Formula	Symmetry	Functional	Result
MnCuKCl6	C2	r2SCAN+U+rVV10	electron density-of-states effective mass 5.8 m_e; N_C (300 K) 3.5e+20 cm⁻³; spacing of the two lowest conduction bands in the spin channel of the CBM 4.80 eV; energy separation to the opposite-spin conduction band minimum 0.34 eV; hole effective mass 14 m_e; DOS effective mass m*_DOS (holes) 9.9 m_e
MgNa2S2	Ibam	r2SCAN shifted to the HSE06 gap	photon energy at which the direct absorption coefficient reaches 1 μm⁻¹ 3.89 eV; theoretical onset–gap separation (E_onset − E_gap) 0.08 eV; photon energy at which the direct absorption coefficient reaches 10 μm⁻¹ 4.75 eV; α_dir(589 nm) 0.00 per μm; ideal solar cell efficiency for a 0.5 μm thick absorber with direct absorption only 0.1 %
Zn9Cu3Zr	C2/m	r²SCAN	ε′(633 nm) -6.9; imaginary part of the dielectric function at 633 nm 16
SnNiSe	Pca2_1	r²SCAN	average QTAIM atomic volume of Ni 13.3 Å^3; average QTAIM atomic volume of Sn 20.5 Å^3; average QTAIM atomic volume of Se 21.8 Å^3
Ga2Rh2CoMnTi2	P-4m2	r²SCAN	Rh 4d electron count per atom (filled states) 8.3; band center ε_4d − E_F of occupied Rh states -3.33 eV; Ga 4s electron count per atom (filled states) 1.2; band center ε_4s − E_F of occupied Ga states -7.68 eV; Ga 4p electron count per atom (filled states) 2.7; band center ε_4p − E_F of occupied Ga states -3.59 eV
MoNb2Ta2Ti4	P-1	r²SCAN	average Ti Bader charge 0.86 e; average Ta Bader charge -0.54 e; average Nb Bader charge -0.48 e; average Mo Bader charge -1.42 e
Fe2Ti3NbP6O24	P1	r2SCAN+U	theoretical direct gap E_g^dir 0.57 eV
Cu2MgCa8	C2/m	r²SCAN	average Ca Bader charge 1.08 e; average Mg Bader charge -2.59 e; average Cu Bader charge -3.02 e
AuPbAg2Br8	P2/m	r2SCAN+rVV10	Ag 4d electron count per atom (filled states) 9.7; band center ε_4d − E_F of occupied Ag states -3.24 eV; Pb 6s electron count per atom (filled states) 2.0; band center ε_6s − E_F of occupied Pb states -7.17 eV; Pb 6p electron count per atom (filled states) 1.4; Au 5d electron count per atom (filled states) 9.2
CrVO4-type InPO4	Cmcm	r²SCAN	CBM effective mass 0.41 m_e
In3La9O2	P-3m1	r²SCAN	bulk modulus 51 GPa
CoCuNa2F6	P2_1/c	r2SCAN+U shifted to the HSE06 gap	index of refraction along b at a wavelength of 589 nm 1.49; refractive index n at 19° from [100] (λ = 589 nm) 1.50; n (λ = 589 nm, E at 16° to c) 1.53